Simulation summary

DD-PBE0 on HSE06 geometries gives Ge on Ga's site next to Li on Ga's site in wurtzite GaN (space group P63mc) (charge +1, spin 1, about C1 symmetry, nucleus: Ge with 4 N at 1.83 to 1.90 Å, part of the defect, 3.87 Å from the atom with the most spin) (remark: the isotropic part lacks core polarization) an isotropic component of the germanium-73 hyperfine tensor of 0.43 MHz and a ⁷³Ge axial hyperfine parameter b (defined by A∥ = a + 2b) of -0.04 MHz.